Simulation summary

compound  functional  intra-adsorbate Ta–N bond length [Å]
TaCp(NH) adsorbed on N-terminated ε-TaN(10-11)  rev-vdW-DF2  2.25